Computed values

vacancy-compensated Sr-doped Pca2₁ Hf0.5Zr0.5O2, Sr on 3.12% of cation sites and vacancies on 1.56% of O sites, (111) film at +1% biaxial strain, one quasi-random Zr16Hf15SrO63 cell, uniform polarization reversal with the polar and spacer layers swapping roles by HSE06 on r²SCAN+rVV10 geometries -> theoretical band gap (at the transition state) 5.5 eV